r²SCAN run on BeZnSn2P2As2 (P1) finished: average volume per atom = 22 Å^3/atom
PET-OMAD-S (machine-learned potential) run on SnGeSi4 (I-4m2), +2.4% shear strain between [110] and [001] finished: energy difference ΔE with respect to the unstrained lattice = 1.883 meV per atom, shear stress = 1.114 GPa
HSEsol run on yttrium scandium indium nitride YSc2InN4 (Pmmm) finished: theoretical energy gap = 1.6 eV
SevenNet-l3i5 (machine-learned potential) run on YMoGa (P4/nmm) (remark: doubtful: it relaxed to a cell whose proportions differ from the given one's by over 8%; without LO-TO splitting) finished: highest phonon wavenumber at q = 0 (without LO–TO splitting) = 237 cm⁻¹
rVV10 run on gallium(II) sulfide (C2/m) finished: theoretical min. direct gap = 1.325 eV; vs lab value: GaS (hexagonal layered, P63/mmc): smallest direct gap 3.1 eV
PBEsol run on palladium platinum sulfide PdPtS2 (Pmmm) finished: theoretical energy gap = 0.0 eV
AM05+U run on MgZn3S2Se2 (P3m1) finished: average volume per atom = 21 Å^3/atom
r2SCAN+D3(BJ) run on Co2AsPO8 (P-1) finished: Γ-point frequency of the computational cell's topmost phonon branch = 758.5 cm⁻¹, E_mix (ref. CoAsO4 and CoPO4, both C2/m) = 5.721 meV per atom